{"formula": "LaScZr2P4", "sg": "P21/m", "case": "superlattice with 2/2 periodicity", "xc": "r2SCAN", "average distance from Sc to its 6 nearest neighbors [Å]": 2.741, "average distance from La to its 6 nearest neighbors [Å]": 2.872}